Cs2KTlBr6 (Fm-3m) | r2SCAN+rVV10 | energy spacing of the two uppermost valence bands: 0.00 eV
BaGeV₂O₈ (#12) | DFT (r2SCAN) | energy spacing of the two uppermost valence bands: 0.22 eV